Computed values

bare (010) surface of NiSi (space group Pnma, b < a and b < c), F atom (bonded to C; one of 3 alike) of intact adsorbed CF3, adsorbate coverage of 0.89 per nm² by PBEsol ΔSCF on r2SCAN+rVV10 geometries (remark: its lab check passed, but had no case like this; the thin slab distorts; the surface is metastable, as it has a lower form; at best metastable, as a reacted form is lower) → F 1s BE (vs. E_F, one-point calibration to experiment) 686.66 eV
hydroxylated (-111) surface of monoclinic HfO2 with 2.3 terminal and 2.3 bridging OH groups per nm², F atom (bonded to C, and to Hf of the surface) of intact adsorbed CH3F, adsorbate coverage of 0.76 per nm² by PBEsol ΔSCF on r2SCAN+rVV10 geometries (remark: its lab check passed, but had no case like this) → F 1s core-level binding energy (CLBE, from the surface's pre-adsorption vacuum level, aligned to one measured peak) 692.51 eV
bare Al(111), F atom (bonded to Al of the surface; one of 2 alike) of reacted MoF6 (split into F4Mo (on Al) and 2 × F (on Al)), coverage 0.91 per nm² by r2SCAN ΔSCF on r2SCAN+rVV10 geometries (remark: its lab check passed, but had no case like this; other products may be lower) → F 1s BE (vs. E_F, one-point calibration to experiment) 683.69 eV